In₆Ga (space group #57) was studied in r2SCAN, where its ΔHf equals 0.0 eV per atom. Within r2SCAN, Zr4N3H (space group R3m) is found to have a ΔHf of -1.6 eV per atom. Within r2SCAN, Cu₃GeO₄ (space group #12) is found to have a ΔHf of -1.1 eV per atom. Mg₂NiIrO₆ (space group #14) was studied in r2SCAN, where its ΔHf equals -1.7 eV per atom. Sc3NbN4 (space group P63/mmc) was studied in r2SCAN, where its ΔHf equals -2.0 eV per atom. Cs₇B₁₂H₁₂ (space group #166) was studied in r2SCAN, where its ΔHf equals -0.3 eV per atom. Pt₂SnO₆ (space group #10) was studied in HSE06, where its ΔHf equals -0.8 eV per atom. HfCuSi2 (space group P4/nmm) was studied in PBEsol, where its ΔHf equals -0.6 eV per atom. MgSc₅S₆ (space group #164) was studied in r2SCAN, where its ΔHf equals -2.0 eV per atom. ZnBeSi₂N₄ (space group #7) was studied in HSE06, where its ΔHf equals -1.0 eV per atom. Within r²SCAN+U, Ti₂Nb₄V₄O₁₁ (space group #12) is found to have a ΔHf of -2.4 eV per atom. KFe₆GeTe₂Se₆ (space group #44) was studied in r2SCAN, where its ΔHf equals -0.4 eV per atom.